r²SCAN+D3(BJ)-ATM+SOC run on Ga2SSeTe [Cm], (010) slab, 5.8 Å thick film finished: electron affinity χ = 4.0 eV
r2SCAN meta-GGA run on InGaAsSb [P2221], (110) surface, 4.3 Å film finished: electron affinity χ = 3.7 eV
LDA+U run on MnAs2F12, sheet finished: electron affinity χ = 6.0 eV
DFT-LDA run on Ba2SbSnP [P21/m], (100) slab, 7.4 Å thick film finished: electron affinity χ = 2.5 eV
HISS run on europium hydride bromide [P4/nmm], (100) slab, 6.1 Å thick film finished: electron affinity χ = 1.5 eV
HSE06 hybrid DFT run on Rb3CrH6 [Fm-3m], (110) slab, 12.3 Å thick film finished: electron affinity χ = 1.3 eV
DFT (PBEsol) run on Cd2OSe [Pnma], (100) surface, 12.0 Å film finished: electron affinity χ = 4.9 eV
mBEEF run on SrLaAgSe3 [P21/m], (100) surface, 15.3 Å film finished: electron affinity χ = 3.9 eV
r2SCAN meta-GGA run on BaAu2GeTe4 [I222], (010) surface, 11.9 Å film finished: electron affinity χ = 4.6 eV
r²SCAN+rVV10 run on tin disulfide [R-3m], sheet, 3 ML finished: electron affinity χ = 5.2 eV; vs experimental value: SnS2 (P-3m1): electron affinity = 4.16 eV (single crystal, 300 K, slight surface contamination, possible band bending, XPS and IPES)
r2SCAN meta-GGA run on YMoN3 [Ama2], (100) surface, 7.4 Å film finished: electron affinity χ = 2.6 eV
r²SCAN+D3(BJ) run on In2HfO5 [Cmcm], (001) slab, 10.7 Å thick film finished: electron affinity χ = 3.8 eV
vdW-DF2 run on Mg2SeI2, sheet finished: electron affinity χ = 3.9 eV
DFT-LDA run on Tl2ZrSe3 [P21/m], (010) slab, 8.0 Å thick film finished: electron affinity χ = 3.7 eV
revTPSS run on Na4HgP2 [R-3m], (11-20) slab, 5.0 Å thick film finished: electron affinity χ = 1.9 eV
DFT (PBEsol) run on Tl4InBr5 [I4/m], (110) slab, 22.0 Å thick film finished: electron affinity χ = 3.2 eV
HSE06 hybrid DFT run on Sr2HfPbO6 [P21/c], (010) slab, 11.8 Å thick film finished: electron affinity χ = 3.7 eV
r²SCAN+rVV10 run on orthorhombic bismuth vanadate, (010) slab, 11.9 Å thick film finished: electron affinity χ = 4.8 eV
EV93 run on TlSbTeO6 [P312], (11-20) slab, 5.3 Å thick film finished: electron affinity χ = 3.7 eV
sX-LDA run on lithium tungstate-IV [C2/c], (100) slab, 9.8 Å thick film finished: electron affinity χ = 2.3 eV
DFT (PBEsol) run on HCoOCl [P63mc], (11-20) surface, 4.9 Å film finished: electron affinity χ = 5.7 eV
HSE06 hybrid DFT run on MgZn2O3 [P-3m1], (10-10) slab, 7.8 Å thick film finished: electron affinity χ = 4.4 eV
HSE06+D3 run on InGa3Se3S [Pm], sheet, 1 layer thick (remark: doubtful) finished: electron affinity χ = 3.7 eV
HSE06+D3 run on Ag2HfCl6 [P-31m], sheet, 4 ML (remark: doubtful: the cell may not be fully relaxed) finished: electron affinity χ = 3.9 eV